formula  symmetry  functional  remark  energy of mixing from CaCu2AsSb and CaCu2AsP in the P3m1 structure [meV/atom]
Cu₆Ca₃As₃SbP₂  P31m, trigonal  vdW-DF3-opt1  doubtful: it includes the strain energy of another functional's geometry  1.042